Computed values

crystal; symmetry; functional; remark; mixing energy relative to Li3TaO4 and Li3NbO4 in the C2/m structure [meV/atom]
ordered Li3Ta0.5Nb0.5O4; P-1; DFT (LDA); doubtful: it includes the strain energy of another functional's geometry; 0.131